DFT results

crystal, symmetry, method, G [GPa], elastic modulus [GPa]
zircon-type ScAsO4, #141, r²SCAN, 77, 199